Simulation summary

Compound; Symmetry; Case; Functional; Remark; Energy of formation [eV per atom]; expt.
BaCa2Au2; I4/mmm, no. 139; -; r²SCAN; -; -0.65; -
Cu2LaSbO2SSe; Imm2; -; vdW-DF-cx; doubtful: it includes the strain energy of another functional's geometry; -1.43; -
HfZr3VN5; I4mm, no. 107; -; GGA-PBEsol; not the ground state; -1.71; -
Ca4RhAg3; R-3m; -; r²SCAN; -; -0.30; -
B5N2P2As; I-4m2, no. 119; -; LDA; doubtful: it includes the strain energy of another functional's geometry; -0.31; -
MgBeHg4S6; Cm, no. 8; -; LDA; -; -0.59; -
TiVO3; P21/m, no. 11; -; r²SCAN; -; -2.78; -
GaAl3P2As2; Amm2; -; PET-OMat-S (machine-learned potential); -; -0.50; -
Pd8Al; I4/mmm, no. 139; -; vdW-DF; doubtful: it includes the strain energy of another functional's geometry; -0.24; -
Li2TiF6; P-31m; -; RPA@r2SCAN; doubtful: it includes the strain energy of another functional's geometry; -3.36; -
K2MgGeS4; I-42m; -; SevenNet-l3i5 (machine-learned potential); -; -1.05; -
Cs2HgTe2; Ibam, no. 72; -; r²SCAN; -; -0.96; -
Sr2CaO3; Fddd, no. 70; -; BLYP; doubtful: it includes the strain energy of another functional's geometry; -3.19; -
Zr6SiSb2; P-62m, no. 189; -; vdW-DF2; doubtful: it includes the strain energy of another functional's geometry; -0.45; -
CdHgSe2; Cm; -; HSE; -; -0.54; -
BaMgCuAs2; I-4m2, no. 119; -; MACE-MPA-0 (machine-learned potential); -; -0.68; -
YScNi2Zn; Imm2, no. 44; -; MACE-MPA-0 (machine-learned potential); -; -0.46; -
Co3Cu; P-6m2, no. 187; -; optB86b-vdW; doubtful: it includes the strain energy of another functional's geometry; 0.07; -
MgCd3Te4; Cm; -; PET-MAD-S 1.6 (machine-learned potential); -; -0.71; -
Ni3GaTe2; P63/mmc; sheet, 1 layer; LDA; doubtful: it includes the strain energy of another functional's geometry; -0.23; -
V3Au2; I4/mmm, no. 139; -; GGA-PBEsol; -; -0.10; -
In3Sn; Pm-3m, no. 221; -; PET-OMat-S (machine-learned potential); -; 0.00; -
Ti8CoIr7Rh8; P2, no. 3; -; MACE-MPA-0 (machine-learned potential); -; -0.68; -
Fe3PtNi4; Cmmm, no. 65; -; r²SCAN; -; -0.16; -
LaY2Ni2Au2; P-1; -; MACE-MPA-0 (machine-learned potential); -; -0.65; -
Hf5TiNi4Zn2; I4/mmm; -; PET-OMat-S (machine-learned potential); -; -0.32; -
sodium borohydride (NaBH4); P42/nmc, no. 137; -; r²SCAN; -; -0.39; NaBH4 (Fm-3m): formation enthalpy -183 kJ/mol (298 K)
NbV3O10; Pm; -; r2SCAN+D3(BJ); -; -2.56; -
Ca4Mg; I4/m; -; rev-vdW-DF2; doubtful: it includes the strain energy of another functional's geometry; -0.02; -
Zr2Ta3Ge4; P21/c; -; optB86b-vdW; doubtful: it includes the strain energy of another functional's geometry; -0.62; -
ScPdAuAg; I-4m2, no. 119; -; GGA-PBEsol; -; -0.64; -
Hf2TiGe2; C2/m, no. 12; -; HSE; -; -0.64; -